When ThAs (#225) is calculated with DFT-r2SCAN, the formation enthalpy is -1.6 eV/atom.